Simulation summary

- orthorhombic FeVF4 in Cmmm, No. 65: r2SCAN+U maximum atomic magnetic moment μ_max 3.46 Bohr magnetons, magnetization 0.16 T, lowest energy among non-FM spin configurations, referenced to FM -19.5 meV per magnetic atom
- rhombohedral NiCoO3 in R3, No. 146: HSE06 hybrid DFT computed E_gap 2.14 eV
- orthorhombic Sc3GaN4 in Pmn2_1, No. 31: r2SCAN meta-GGA enthalpy of formation -1.73 eV/atom
- monoclinic CuCdSi3As5 in P2_1, No. 4: r2SCAN+rVV10 cell volume per atom 21.6 Å^3/atom